Relaxed structures from a DFT study of the aqueous cleavage of the Si-Si bond of SiF-Si at a corner of a ten-atom cage cut from silicon and capped with H, as on a (111) face (a cluster model of silicon) by acid hydrolysis with H3O⁺; 3 further explicit waters

They can include metastable forms and fragments. Learned potentials proposed many of the starting structures.

The reactants' complex (1 F, 24 H, 4 O and 10 Si atoms, charge +1, singlet), relaxed in B3LYP-D4 in a continuum of water:
39
pbc="F F F"
F 1.039 -2.324 -0.463
Si 0.93 -0.681 -0.189
Si -0.374 0.277 -1.893
Si -0.516 2.588 -1.493
Si 1.639 3.518 -1.531
Si 2.959 2.528 0.139
Si 1.978 2.916 2.236
Si -0.175 1.983 2.287
Si -1.505 2.941 0.606
Si -0.039 -0.334 1.923
Si 3.103 0.213 -0.242
O -0.787 -3.434 -2.451
O -2.298 -3.69 -0.381
O -0.464 -4.027 1.393
O -3.657 -1.541 0.058
H -1.733 -0.326 -1.893
H 0.262 0.011 -3.212
H -1.356 3.204 -2.56
H 2.259 3.298 -2.866
H 1.555 4.986 -1.293
H 4.334 3.104 0.107
H 1.893 4.382 2.482
H 2.815 2.312 3.309
H -0.8 2.218 3.621
H -2.862 2.326 0.63
H -1.653 4.402 0.853
H -1.398 -0.936 1.964
H 0.799 -0.984 2.968
H 3.719 -0.06 -1.569
H 3.934 -0.436 0.809
H -1.749 -3.59 -1.24
H -0.675 -4.255 -2.958
H 0.083 -3.256 -2.054
H -1.614 -3.833 0.368
H -2.806 -2.819 -0.208
H 0.341 -3.743 0.926
H -0.313 -4.957 1.625
H -3.534 -0.899 -0.66
H -3.335 -1.084 0.853

The products' complex (1 F, 24 H, 4 O and 10 Si atoms, charge +1, singlet), relaxed in B3LYP-D4 in a continuum of water:
39
pbc="F F F"
F 2.64 -1.63 2.178
Si 1.569 -1.055 1.081
Si 2.257 1.059 0.313
Si 0.593 1.868 -1.153
Si -1.05 0.247 -1.603
Si -2.132 -0.39 0.383
Si -3.175 1.495 1.316
Si -1.647 3.232 1.728
Si -0.46 3.753 -0.231
Si -0.196 2.701 3.494
Si -0.614 -1.331 1.923
O 0.86 -3.3 -3.576
O -0.021 -3.882 -1.038
O 2.443 -1.622 -2.699
O 1.707 -2.012 -0.27
H 3.526 0.856 -0.44
H 2.511 2.008 1.425
H 1.252 2.262 -2.431
H -2.06 0.848 -2.519
H -0.462 -0.936 -2.281
H -3.172 -1.413 0.068
H -3.856 1.113 2.584
H -4.214 1.987 0.368
H -2.419 4.441 2.142
H -1.413 4.308 -1.232
H 0.557 4.802 0.062
H 0.725 3.836 3.762
H -0.971 2.411 4.73
H -0.86 -2.795 2.043
H -0.755 -0.716 3.268
H 0.157 -2.902 -4.114
H 0.428 -3.589 -2.733
H 1.774 -2.337 -3.158
H -0.944 -3.664 -0.828
H 1.069 -2.76 -0.448
H 2.26 -1.709 -1.699
H 3.363 -1.899 -2.862
H 0.62 1.507 3.165
H 0.108 -4.79 -0.718

An intermediate (1 F, 24 H, 4 O and 10 Si atoms, charge +1, singlet), relaxed in B3LYP-D4 in a continuum of water:
39
pbc="F F F"
F 1.363 3.353 -2.12
Si 0.855 2.188 -1.082
Si 0.482 3.27 0.99
Si 0.953 2.007 2.919
Si 2.835 0.651 2.579
Si 2.385 -0.835 0.819
Si 0.409 -2.057 1.197
Si -1.488 -0.877 1.939
Si -0.799 0.611 3.617
Si -2.583 0.352 0.242
Si 2.438 0.444 -1.149
O -0.413 -2.225 -2.919
O -0.781 0.224 -3.774
O -0.568 1.654 -1.754
O -2.494 -2.835 -1.597
H 1.414 4.434 0.983
H -0.908 3.803 1.012
H 1.25 3 3.995
H 3.121 -0.101 3.833
H 4.038 1.468 2.253
H 3.505 -1.818 0.71
H 0.105 -2.809 -0.055
H 0.783 -3.083 2.217
H -2.303 -1.921 2.644
H -0.308 -0.104 4.832
H -1.947 1.458 4.051
H -3.751 0.861 1.06
H -3.329 -0.818 -0.411
H 2.164 -0.387 -2.355
H 3.802 1.03 -1.285
H -0.262 -2.856 -3.645
H -1.64 -2.594 -2.143
H 0.375 -2.284 -2.348
H -0.6 -0.728 -3.48
H -0.106 0.464 -4.436
H -0.667 0.858 -2.926
H -1.319 1.316 -1.081
H -3.201 -3.095 -2.22
H -2.809 -2.018 -1.11

An intermediate (1 F, 24 H, 4 O and 10 Si atoms, charge +1, singlet), relaxed in B3LYP-D4 in a continuum of water:
39
pbc="F F F"
F 2.146 -0.085 1.673
Si 1.102 0.236 0.234
Si -0.61 -1.141 1.087
Si -2.673 -0.016 1.177
Si -2.391 2.098 2.156
Si -1.017 3.452 0.818
Si -1.901 3.594 -1.348
Si -1.932 1.428 -2.241
Si -3.5 0.202 -1.005
Si 0.199 0.452 -2.033
Si 1.151 2.547 0.686
O 2.242 -2.813 -1.847
O 2.016 -4.062 0.462
O 2.911 -2.587 2.213
O 2.583 -0.555 -0.624
H -0.296 -1.674 2.443
H -0.764 -2.32 0.185
H -3.617 -0.821 2.008
H -3.719 2.752 2.329
H -1.785 1.947 3.509
H -0.925 4.811 1.428
H -1.044 4.492 -2.172
H -3.273 4.176 -1.32
H -2.346 1.478 -3.675
H -4.823 0.888 -1
H -3.694 -1.153 -1.594
H 1.109 1.266 -2.901
H 0.103 -0.877 -2.721
H 1.869 3.239 -0.425
H 1.878 2.871 1.945
H 2.987 -3.111 -2.398
H 1.456 -2.846 -2.42
H 2.08 -3.612 -0.44
H 2.383 -3.389 1.242
H 1.075 -4.252 0.626
H 2.584 -2.854 3.088
H 2.629 -1.648 2.091
H 2.45 -1.394 -1.185
H 3.356 -0.719 -0.051
